Relaxed structures from a DFT study of interstitial Li at the perfect screw dislocation in SiC (F-43m)

They can include metastable forms and reference structures, such as a clean host or a free molecule. Learned potentials proposed many of the starting structures, and made any amorphous part.

The defect in the dipole's cell (C288LiSi288, charge +3), relaxed in r2SCAN:
577
Lattice="16.3671 -15.1168 1.5399 15.8743 15.1168 -1.5401 0 0 12.3218" pbc="T T T"
Si 23.154 7.876 -0.759
C 10.637 7.193 -0.567
C 21.359 7.277 -0.602
Si 10.639 5.304 -0.515
Si 12.419 7.832 -0.463
Si 19.55 10.429 -0.467
C 14.232 4.71 -0.377
C 19.574 4.772 -0.441
Si 16 5.365 -0.375
C 15.997 7.248 -0.41
Si 17.773 7.9 -0.443
C 12.415 9.722 -0.437
C 17.769 9.784 -0.403
Si 14.193 10.369 -0.369
Si 14.253 2.825 -0.265
C 14.171 12.258 -0.263
Si 15.939 12.914 -0.231
Si 12.616 0.28 -0.028
Si 17.851 0.348 -0.02
Si 31.333 0.31 0
C 15.874 14.799 -0.043
C 10.925 -0.393 0.055
Si 26.035 0.279 0.057
Si 4.425 0.367 0.066
C 19.763 -2.802 0.34
Si 10.877 -2.28 0.3
C 4.373 2.247 0.298
Si 27.708 2.802 0.314
Si 21.524 -2.167 0.422
C 25.913 2.144 0.408
C 9.129 -2.991 0.523
Si 6.147 2.863 0.507
Si 9.096 -4.816 0.597
C 6.141 4.751 0.589
C 23.404 -5.356 0.691
Si 24.069 5.349 0.673
C 24.065 7.226 0.725
C 7.285 -5.364 0.834
Si 7.936 5.328 0.825
C 7.943 7.219 0.784
C 22.264 4.77 0.895
Si 9.744 7.797 0.947
Si 25.21 -4.812 0.955
Si 22.223 2.925 0.958
Si 20.457 7.916 0.977
C 20.459 9.799 1.027
C 25.215 -2.931 1.078
Si 5.425 -2.135 1.14
C 8.273 -0.464 1.122
C 9.804 2.143 1.08
C 11.549 4.683 1.071
Si 13.324 5.328 1.136
Si 18.669 5.4 1.108
C 13.319 7.216 1.096
C 18.675 7.278 1.08
Si 15.095 7.865 1.13
Si 11.529 10.324 1.102
C 3.652 -2.799 1.195
Si 26.984 -2.272 1.239
C 20.478 2.268 1.217
Si 11.571 2.794 1.183
C 16.902 4.743 1.176
C 15.088 9.751 1.163
Si 16.864 10.403 1.163
C 15.159 2.197 1.316
Si 16.912 2.861 1.289
C 16.839 12.288 1.274
C 26.936 -0.382 1.512
Si 1.754 0.341 1.54
Si 9.947 0.265 1.467
Si 15.219 0.312 1.528
Si 20.473 0.4 1.486
C 5.321 -0.258 1.573
C 13.475 -0.349 1.57
C 18.766 -0.287 1.569
Si 28.704 0.283 1.557
C 15.404 -12.921 1.738
Si 17.178 -12.266 1.767
C 17.082 -2.83 1.786
Si 13.517 -2.235 1.757
Si 18.839 -2.18 1.811
C 28.611 2.166 1.799
Si 3.476 2.873 1.84
C 17.153 -10.379 1.877
Si 13.583 -9.786 1.91
Si 18.93 -9.737 1.943
Si 15.347 -7.255 1.921
C 15.335 -5.368 1.888
Si 17.107 -4.722 1.893
C 11.756 -2.888 1.857
C 11.796 -10.434 1.97
C 13.567 -7.902 1.952
C 18.924 -7.846 1.973
C 20.705 -5.318 2.032
Si 11.764 -4.771 1.958
Si 8.182 -2.249 2.009
Si 9.987 -7.282 2.112
Si 20.706 -7.218 2.075
C 9.986 -5.409 2.118
C 22.51 -2.791 2.081
Si 7 0.442 2.107
C 7.053 2.306 2.1
Si 25.019 2.808 2.057
C 24.978 4.686 2.143
Si 22.497 -4.719 2.167
Si 23.157 7.883 2.319
Si 6.377 -4.692 2.438
C 23.19 2.233 2.392
C 8.857 4.691 2.437
C 26.122 -5.449 2.496
C 6.387 -2.795 2.535
Si 8.857 2.799 2.501
Si 21.352 5.404 2.475
C 10.642 7.186 2.526
C 21.363 7.275 2.478
Si 24.319 -2.305 2.599
C 19.576 4.772 2.639
Si 10.645 5.302 2.572
Si 12.422 7.827 2.623
Si 17.769 7.899 2.638
Si 19.547 10.424 2.614
C 27.895 -2.903 2.748
Si 19.565 2.903 2.75
C 14.225 4.707 2.705
Si 15.996 5.363 2.706
C 15.993 7.247 2.671
C 12.42 9.714 2.652
C 17.765 9.781 2.678
Si 14.196 10.366 2.716
Si 2.732 -2.173 2.8
Si 29.66 -2.24 2.843
Si 23.075 0.462 2.783
C 12.477 2.162 2.79
Si 14.244 2.82 2.817
C 14.178 12.254 2.824
C 17.823 2.232 2.851
Si 15.944 12.914 2.854
C 29.624 -0.351 3.035
C 2.633 -0.291 3.047
C 15.89 14.8 3.047
C 10.732 -0.376 3.14
C 16.135 -0.318 3.1
C 21.441 -0.262 3.093
Si 12.53 0.281 3.056
Si 26.125 0.272 3.131
Si 31.371 0.311 3.076
Si 4.369 0.36 3.136
Si 17.867 0.351 3.065
C 18.075 -12.89 3.285
Si 14.515 -12.293 3.315
C 14.421 -2.863 3.314
Si 16.178 -2.207 3.289
C 14.48 -10.408 3.426
Si 16.259 -9.759 3.426
Si 14.438 -4.749 3.42
C 19.772 -2.802 3.414
Si 10.834 -2.251 3.38
C 4.372 2.25 3.378
Si 27.722 2.807 3.4
C 19.827 -10.358 3.491
C 16.245 -7.871 3.462
Si 12.673 -7.281 3.509
Si 18.024 -7.23 3.497
C 12.666 -5.399 3.484
C 18.015 -5.337 3.46
Si 19.792 -4.705 3.527
Si 21.541 -2.182 3.496
C 24.445 -0.483 3.472
C 25.936 2.145 3.492
Si 10.903 -9.801 3.556
Si 21.607 -9.734 3.634
C 10.889 -7.926 3.608
C 21.607 -7.848 3.647
C 9.046 -2.82 3.599
Si 6.137 2.92 3.597
Si 9.066 -4.74 3.674
C 6.138 4.781 3.676
Si 24.071 5.35 3.749
Si 23.4 -7.264 3.809
C 23.408 -5.369 3.764
C 24.063 7.226 3.801
C 7.28 -5.348 3.914
Si 7.94 5.336 3.906
C 7.944 7.226 3.865
Si 25.227 -4.85 4
Si 22.227 2.896 4.046
C 22.271 4.749 3.966
Si 9.741 7.807 4.034
C 25.262 -3.01 4.073
Si 20.453 7.91 4.055
C 20.452 9.79 4.108
Si 5.424 -2.156 4.219
C 9.784 2.116 4.184
C 11.543 4.674 4.159
Si 13.322 5.323 4.221
Si 18.667 5.398 4.187
C 13.317 7.212 4.182
C 18.672 7.274 4.16
Si 15.094 7.864 4.214
C 15.088 9.75 4.249
Si 11.527 10.324 4.186
Si 16.865 10.403 4.247
C 3.649 -2.808 4.275
Si 27.022 -2.296 4.294
C 20.481 2.26 4.295
Si 11.56 2.78 4.275
C 16.901 4.742 4.255
C 15.158 2.197 4.392
Si 16.91 2.86 4.367
C 16.84 12.289 4.361
C 27.068 -0.397 4.537
C 13.474 -0.352 4.616
C 5.259 -0.291 4.632
Si 1.766 0.342 4.633
Si 15.216 0.311 4.589
Si 28.773 0.279 4.619
Si 6.98 0.416 4.624
Si 20.505 0.401 4.565
C 18.792 -0.289 4.656
Si 9.9 0.241 4.726
C 15.417 -12.92 4.819
Si 17.185 -12.265 4.847
Si 13.513 -2.238 4.825
C 11.751 -2.894 4.914
C 17.09 -2.828 4.868
Si 18.851 -2.184 4.893
C 28.628 2.162 4.877
Si 3.479 2.875 4.924
C 17.156 -10.379 4.957
Si 13.587 -9.783 4.992
Si 18.932 -9.738 5.023
C 13.569 -7.899 5.035
Si 15.349 -7.253 5.003
C 15.338 -5.366 4.971
Si 11.763 -4.775 5.027
Si 17.11 -4.721 4.975
C 11.802 -10.43 5.055
C 18.923 -7.849 5.053
C 20.7 -5.332 5.109
C 22.491 -2.831 5.138
C 24.423 -0.51 5.138
Si 25.003 2.817 5.133
Si 9.986 -7.283 5.175
Si 20.704 -7.226 5.153
C 9.982 -5.409 5.166
Si 22.487 -4.737 5.236
C 7.042 2.239 5.159
C 24.973 4.694 5.222
Si 8.175 -2.3 5.266
Si 23.153 7.876 5.399
Si 6.367 -4.707 5.525
Si 24.31 -2.353 5.482
C 23.17 2.243 5.523
C 8.848 4.691 5.518
C 26.115 -5.434 5.581
C 6.367 -2.822 5.637
C 8.264 -0.472 5.611
Si 8.837 2.795 5.58
Si 21.348 5.399 5.554
C 10.635 7.196 5.612
C 21.36 7.268 5.552
C 19.573 4.766 5.715
Si 10.638 5.305 5.656
Si 12.419 7.83 5.708
Si 17.772 7.9 5.718
C 12.413 9.718 5.738
Si 19.55 10.429 5.694
C 27.893 -2.906 5.833
Si 23.069 0.453 5.831
Si 19.56 2.897 5.832
C 14.231 4.71 5.786
Si 15.999 5.365 5.787
C 15.997 7.248 5.753
C 17.768 9.783 5.76
Si 14.19 10.366 5.801
Si 2.735 -2.167 5.884
Si 29.66 -2.243 5.926
C 12.496 2.164 5.871
C 17.817 2.228 5.928
Si 14.252 2.825 5.897
C 14.167 12.254 5.913
Si 15.936 12.913 5.94
Si 26.081 0.247 6.014
C 29.638 -0.354 6.121
C 2.662 -0.284 6.14
Si 12.614 0.28 6.133
Si 17.859 0.347 6.143
C 15.876 14.798 6.136
C 10.923 -0.392 6.215
C 16.117 -0.318 6.174
C 21.459 -0.278 6.227
Si 31.376 0.31 6.163
Si 4.426 0.369 6.229
C 18.079 -12.888 6.368
Si 14.525 -12.291 6.395
C 14.413 -2.859 6.393
Si 16.174 -2.206 6.367
C 14.484 -10.407 6.506
Si 16.262 -9.758 6.506
C 16.247 -7.871 6.543
C 18.017 -5.338 6.54
Si 14.434 -4.747 6.5
C 19.78 -2.804 6.493
Si 10.876 -2.279 6.461
C 25.906 2.114 6.548
C 4.375 2.25 6.46
Si 27.708 2.791 6.467
C 19.829 -10.356 6.573
Si 10.898 -9.793 6.635
Si 12.669 -7.276 6.59
Si 18.025 -7.23 6.577
C 12.658 -5.392 6.565
Si 19.793 -4.708 6.606
Si 21.555 -2.195 6.573
Si 21.607 -9.725 6.725
C 10.881 -7.911 6.688
C 21.607 -7.84 6.731
C 9.128 -2.991 6.684
Si 6.148 2.867 6.669
C 23.401 -5.354 6.843
Si 9.095 -4.816 6.758
C 6.143 4.756 6.751
Si 24.063 5.359 6.831
Si 23.4 -7.253 6.89
C 7.939 7.234 6.946
C 24.062 7.233 6.884
C 7.284 -5.364 6.993
Si 7.936 5.337 6.987
Si 25.2 -4.787 7.063
C 25.202 -2.892 7.099
Si 22.217 2.924 7.125
C 22.26 4.77 7.05
Si 9.729 7.837 7.11
Si 20.458 7.913 7.134
C 9.803 2.144 7.242
C 11.549 4.686 7.237
C 18.676 7.276 7.239
C 20.461 9.797 7.186
Si 5.424 -2.135 7.302
C 8.272 -0.463 7.284
Si 11.571 2.796 7.347
C 16.903 4.741 7.335
Si 13.325 5.329 7.301
Si 18.67 5.398 7.267
C 13.319 7.216 7.263
Si 15.096 7.864 7.294
C 15.087 9.75 7.33
Si 11.51 10.345 7.263
Si 16.864 10.401 7.327
C 3.651 -2.799 7.358
Si 26.986 -2.27 7.35
C 20.472 2.26 7.372
Si 16.911 2.859 7.448
C 16.835 12.286 7.442
C 26.975 -0.38 7.531
C 15.158 2.196 7.475
Si 9.947 0.266 7.629
C 13.473 -0.35 7.728
C 5.319 -0.257 7.737
C 18.768 -0.291 7.725
Si 1.755 0.341 7.711
Si 15.217 0.311 7.686
Si 28.73 0.282 7.663
Si 20.475 0.394 7.654
C 15.42 -12.92 7.901
Si 17.187 -12.263 7.929
C 17.09 -2.831 7.945
Si 13.517 -2.235 7.917
C 17.157 -10.377 8.038
C 15.337 -5.368 8.049
C 11.755 -2.888 8.017
Si 18.85 -2.183 7.969
C 28.613 2.162 7.95
Si 3.478 2.875 8.003
C 11.793 -10.44 8.129
Si 13.583 -9.788 8.07
Si 18.933 -9.735 8.104
C 13.567 -7.904 8.112
C 18.924 -7.846 8.134
Si 15.348 -7.256 8.082
Si 11.764 -4.77 8.119
Si 17.11 -4.722 8.054
Si 20.705 -7.218 8.235
C 20.701 -5.323 8.192
C 22.484 -2.808 8.221
Si 8.182 -2.248 8.17
Si 24.981 2.827 8.208
Si 9.986 -7.28 8.273
C 9.985 -5.407 8.278
Si 22.486 -4.722 8.321
Si 6.999 0.444 8.269
C 7.053 2.308 8.262
C 24.97 4.7 8.296
Si 23.156 7.886 8.48
Si 6.378 -4.693 8.598
Si 24.273 -2.272 8.557
C 24.431 -0.422 8.64
C 23.146 2.304 8.606
C 8.857 4.699 8.598
Si 21.349 5.41 8.638
C 21.362 7.279 8.636
C 26.087 -5.378 8.656
C 6.387 -2.795 8.696
Si 8.858 2.803 8.662
Si 10.641 5.316 8.731
C 10.634 7.211 8.682
C 19.575 4.771 8.797
C 15.996 7.245 8.832
Si 12.418 7.839 8.783
Si 17.772 7.897 8.798
C 12.407 9.73 8.811
C 17.768 9.779 8.839
Si 19.549 10.422 8.774
C 27.85 -2.88 8.909
Si 23.007 0.517 8.872
C 12.479 2.161 8.95
Si 19.561 2.901 8.911
C 14.228 4.705 8.865
Si 15.998 5.361 8.867
Si 14.188 10.371 8.877
Si 2.73 -2.174 8.964
Si 29.631 -2.235 9.007
Si 26.11 0.341 9.047
C 17.818 2.229 9.008
Si 14.245 2.818 8.978
C 14.158 12.26 8.987
Si 15.931 12.913 9.017
C 2.63 -0.292 9.216
C 29.567 -0.349 9.203
Si 12.531 0.28 9.216
Si 17.857 0.346 9.221
Si 31.34 0.309 9.246
C 15.863 14.798 9.214
C 10.732 -0.376 9.301
C 16.126 -0.32 9.253
C 21.414 -0.259 9.271
Si 4.367 0.359 9.301
C 18.077 -12.89 9.449
Si 16.178 -2.208 9.447
Si 14.517 -12.293 9.472
C 14.421 -2.865 9.473
Si 10.834 -2.251 9.541
C 4.372 2.25 9.541
Si 27.71 2.813 9.547
C 14.48 -10.408 9.586
Si 16.26 -9.759 9.586
C 16.245 -7.872 9.623
C 12.666 -5.399 9.644
C 18.015 -5.337 9.621
Si 14.438 -4.75 9.581
C 19.778 -2.801 9.579
C 25.919 2.159 9.615
C 19.828 -10.356 9.653
Si 10.898 -9.798 9.712
Si 12.672 -7.281 9.669
Si 18.024 -7.23 9.658
Si 19.792 -4.704 9.689
Si 21.548 -2.172 9.655
Si 21.608 -9.729 9.796
C 10.888 -7.924 9.767
C 21.607 -7.841 9.809
Si 9.066 -4.739 9.835
C 9.047 -2.82 9.76
Si 6.136 2.921 9.759
C 6.138 4.784 9.838
C 23.393 -5.345 9.929
Si 24.063 5.355 9.913
Si 23.398 -7.247 9.972
C 7.941 7.236 10.025
C 24.063 7.231 9.963
C 7.28 -5.346 10.075
C 22.258 4.778 10.141
Si 7.94 5.342 10.067
Si 25.18 -4.751 10.166
Si 22.215 2.931 10.208
Si 9.732 7.835 10.186
Si 20.455 7.912 10.218
C 25.152 -2.837 10.26
C 9.785 2.117 10.344
C 11.544 4.675 10.313
Si 18.669 5.397 10.349
C 13.318 7.215 10.337
C 18.674 7.274 10.321
C 20.454 9.79 10.27
Si 11.513 10.349 10.343
C 3.651 -2.81 10.435
Si 5.426 -2.158 10.379
Si 11.561 2.781 10.433
C 16.903 4.74 10.416
Si 13.322 5.325 10.379
Si 15.096 7.864 10.371
C 15.088 9.751 10.405
Si 16.866 10.403 10.404
Si 26.969 -2.26 10.455
Li 24.832 -0.777 10.468
C 20.47 2.268 10.456
Si 16.911 2.858 10.527
C 16.84 12.289 10.515
C 15.159 2.195 10.553
C 26.866 -0.354 10.67
Si 15.215 0.309 10.748
Si 20.467 0.399 10.728
C 13.473 -0.354 10.776
C 5.261 -0.292 10.793
C 18.758 -0.287 10.804
Si 1.751 0.34 10.797
Si 28.663 0.288 10.775
Si 6.981 0.416 10.785
Si 9.901 0.241 10.887
C 15.406 -12.922 10.981
Si 17.179 -12.268 11.008
C 17.086 -2.83 11.027
Si 13.513 -2.239 10.985
C 28.599 2.167 11.034
C 17.153 -10.381 11.118
C 15.337 -5.367 11.132
Si 17.109 -4.721 11.136
C 11.752 -2.894 11.074
Si 18.843 -2.178 11.051
Si 3.475 2.873 11.086
C 11.798 -10.427 11.21
Si 13.584 -9.783 11.151
Si 18.931 -9.739 11.185
C 13.568 -7.9 11.195
C 18.922 -7.85 11.215
Si 15.348 -7.254 11.164
Si 11.763 -4.775 11.187
Si 9.985 -7.282 11.335
Si 20.703 -7.224 11.316
C 9.983 -5.408 11.327
C 20.695 -5.329 11.275
C 22.473 -2.821 11.336
C 7.042 2.239 11.319
Si 24.995 2.807 11.296
Si 22.476 -4.729 11.41
Si 8.176 -2.3 11.427
C 24.974 4.687 11.379
C 26.092 -5.382 11.736
Si 6.368 -4.707 11.687
C 23.158 2.267 11.669
Si 8.837 2.794 11.739
C 8.848 4.689 11.675
Si 21.348 5.411 11.72
C 6.369 -2.823 11.798
C 8.266 -0.471 11.771
Si 24.241 -2.366 11.889
C 27.856 -2.872 11.994
Si 2.736 -2.169 12.041
C 12.497 2.164 12.03
Si 19.56 2.902 11.992
Si 29.633 -2.232 12.087
Si 22.995 0.498 12.066
C 17.816 2.231 12.092
C 24.364 -0.52 12.297
C 2.661 -0.286 12.296
C 16.112 -0.318 12.337
C 21.375 -0.261 12.333
C 29.558 -0.346 12.282
C 18.072 -12.891 12.53
Si 16.171 -2.206 12.528
Si 14.509 -12.295 12.554
C 14.411 -2.86 12.553
C 14.478 -10.41 12.666
C 19.826 -10.358 12.734
Si 16.258 -9.761 12.667
C 16.245 -7.873 12.704
Si 18.023 -7.231 12.738
C 12.658 -5.393 12.726
C 18.014 -5.339 12.703
Si 14.433 -4.747 12.661
Si 10.897 -9.794 12.795
C 10.881 -7.912 12.848
Si 12.669 -7.276 12.751
Si 19.789 -4.704 12.771
Si 21.605 -9.727 12.887
C 21.606 -7.842 12.894
Si 23.399 -7.256 13.055
